Simulation summary

We ran PBEsol on the (001) face of Pd3B in Pnma, No. 62 (12.1 Å film) and found that its work function Φ is 5.1 eV.
When TaNb2W3C5 in Cm is calculated with PBEsol, the density is 12.89 g/cm^3, the ⟨d_NN⟩ is 2.114 Å, the cell parameter a is 5.383 Å, the unit-cell edge length b is 9.343 Å, the c lattice constant is 5.337 Å and the angle between the a and c axes of the conventional cell is 110.1 deg.